Simulation summary

According to DFT-PBEsol, Ag1 Cs1 Te1 (P-6m2) (remark: without LO-TO splitting) has a highest Γ-point phonon frequency of 140 1/cm.